compound & space group & case & method & remark & result \\
\hline
Mn0.75Nb0.25B2 & P6/mmm & randomly mixed alloy & DFT (r2SCAN) & - & alloy mixing energy E_mix 39.7 meV atom⁻¹; alloy interaction parameter 0.635 eV per shared site; mass density 5.65 g/cm3; deviation from Vegard's law, (V − V_Vegard)/V_Vegard 2.7 % \\
Ag6BiF12 & P-1 & (001) surface plane, Ag termination above F and AgF & DFT (r2SCAN) & - & surface energy σ 0.29 J m-2 \\
ilmenite-type MgSnO3 & R-3 & O vacancy & r²SCAN with HSE06 band edges & further charges may be stable & zero-phonon energy for hole capture at a centre of charge +1 2.44 eV; dFC (hole capture, initial charge state +1) 1.12 eV; mean energy of the phonons coupled to hole capture by a centre of charge +1 45 meV; lower bound on the Huang–Rhys factor S for hole capture in charge state +1 24.7; classical barrier for nonradiative hole capture in charge state +1 0.39 eV; peak emission energy Eem for hole capture at charge +1 (if radiative) 1.32 eV \\
Mo2O4(P2O7) & Pnma & Ta substitutional on Mo, 4c position, (x, y, z) = (0.25, 0.25, 0.48) & r²SCAN with HSE06 band edges & further charges may be stable & N_unpaired (q = +2) 1; N_unpaired (q = 0) 1; N_unpaired (q = -1) 0.00 \\